Simulation summary

gas-phase ligand exchange between SnCl2 and GeH4 to form SnHCl and GeH3Cl by ωB97M-V//ωB97X-D3(BJ) (remark: not checked against measurements) -> ΔH‡ (298 K, singlet path, vs. separated reactants) 93.3 kJ mol⁻¹
gas-phase abstraction Ru(acac)3 + OH → Ru(CH3C(O)CHC(CH2)O)(acac)2 + H2O, acac: acetylacetonate by r2SCAN-D4//ωB97X-D3(BJ) (remark: the same calculation in ωB97M-V missed its lab check on activation energies) -> ΔH‡(298 K) relative to separated reactants on the triplet surface -49.4 kJ mol⁻¹